Computed values

## Ta<sub>2</sub>Au (I4/mcm)
mTASK results
theoretical band-gap energy: 0.00 eV

## Ti<sub>2</sub>Al<sub>3</sub> (C2/m)
r2SCAN results
theoretical band-gap energy: 0.00 eV

## B3 BeSe
evGW0@r2SCAN results
theoretical band-gap energy: 3.86 eV
experiment: band gap = 4.3 eV (adamantine, 300 K)

## Bi<sub>2</sub>O<sub>3</sub> (R-3c)
LDA results
theoretical band-gap energy: 1.89 eV
experiment: Bi2O3 (P21/c): band gap = 2.8 eV (approximate)